LiOsF$_{6}$ (P312) was studied in BLYP, where its magnetic moment equals 0.4 μB/atom.

Within TPSSh, NaCrTiS$_{4}$ (Cm) (pressurized to 5 GPa) is found to have a magnetic moment of 0.4 μB/atom.

Within DFT-HSE06, La$_{5}$YMo$_{2}$O$_{12}$ (P1) (remark: not the ground state) is found to have a magnetic moment of 0.3 μB/atom.

MgVO$_{3}$ (Cmcm) (+1.6% biaxial (100) strain at constant perpendicular cell length) was studied in DFT-r2SCAN, where its magnetic moment equals 0.2 μB/atom.

MgNiO$_{2}$ (I4$_{1}$/amd) ((001) plane strained biaxially by -1%) was studied in AM05+SOC (remark: not the ground state), where its magnetic moment equals 0.3 μB/atom.

Within rVV10, NbMnTe$_{4}$ (P2/m) (lattice fixed to that of IrMnTe$_{4}$) is found to have a magnetic moment of 0.7 μB/atom.

Gd$_{3}$GaO (Pm$\bar{3}$m) (-3.6% axial strain along [001] at fixed cross-section) was studied in DFT-r2SCAN (remark: not the ground state), where its magnetic moment equals 4.4 μB/atom.

TaMnIrRh (Pmmm) was studied in TASK, where its magnetic moment equals 0.9 μB/atom.